Within r²SCAN+rVV10, the band of the twist of CH2 bonded to C and Mo (mixed with the rock of CH3 bonded to C; one mode per cell) at the reacting site after the step O-MoCl4* + AlEt3 → O-MoEtCl3* + AlEt2Cl (earlier: MoCl5 binds at O-H and loses Cl as HCl) on α-cristobalite SiO2(101) surface with 4.9 single silanol groups per nm² (cell area 1.6 nm²) (remark: such values missed their lab check in r2SCAN+rVV10; the product may have lower forms) is found to have a harmonic wavenumber of 903 cm-1 and a harmonic wavenumber with D in place of H of 647 cm-1.